First-principles data

GGA-PBEsol predicts that potassium yttrium tetrafluoride (KYF$_{4}$) (R$\bar{3}$m) (-3.6% strain applied along the [11$\bar{2}$0] axis) has a cell parameter along the c axis of 20.91 Å, a ρ of 3.653 g/cm³, an average nearest-neighbour interatomic distance of 2.272 Å, a shortest Y nearest-neighbour distance of 2.142 Å, a maximum first-shell bond length around yttrium of 2.378 Å and an average transverse strain of 1.170 %. In experiments on unstrained KYF4 (phase not stated), the density is 3.6 g/cm³.